DFT results

crystal	symmetry	system	theory	remark	result
Al3Ga2IrSc3	-	(10-10) slab, about 12 Å thick (on the ordered crystal's own axes), with Si for the outermost Ga	PBEsol	-	work function 3.38 eV
PbHgGe4Se4Te2	Cm, no. 8	-	PBEsol	doubtful: the cell and its end members may not have kept one structure	energy of mixing from PbGe2Se2Te and HgGe2Se2Te in the P3m1 structure 5.900 meV/atom